formula & symmetry & case & theory & result \\
\hline
GaAlN2 & P3m1 & N vacancy, site 1b at 1/3 2/3 0.87 & DD-RSH-CAM & transition level ε(0/1-) measured from the VBM 4.40 eV; transition level ε(0/1-) measured down from the CBM 0.47 eV \\
zircon-type hafnium orthosilicate & - & Si–vacancy complex (SiHf–VO) & PBE0 & transition level ε(2+/0) measured from the VBM 4.16 eV; transition level ε(0/1-) measured from the VBM 5.23 eV; transition level ε(1-/2-) measured from the VBM 5.59 eV \\